DFT results

1. trigonal Ag3 Cs1 S1 Se1 [P3m1]: r2SCAN+rVV10 shifted to the HSE06 gap refractive index at long wavelengths 2.26, electronic permittivity 5.09, refractive index at 589 nm 2.42, birefringence at long wavelengths 0.079, birefringence at 589 nm 0.134, Abbe number 9.5
2. MgRh4Zn8 [I4/mmm]: r2SCAN mean Bader charge (Mg) 1.62 e, mean Bader charge (Rh) -0.81 e, mean Bader charge (Zn) 0.20 e
3. FePt5P [P4/mmm]: r2SCAN elastic constant (C11) 325 GPa, elastic constant (C12) 219 GPa, elastic constant (C13) 181 GPa, elastic constant (C33) 354 GPa, elastic constant (C44) 71.5 GPa, elastic constant (C66) 139 GPa
4. tetragonal Ni5 Si1 Sn1 [P4/mmm]: r2SCAN width of hyperbolic range 0.00 eV, mean interband ε2 from 800 to 2500 nm 63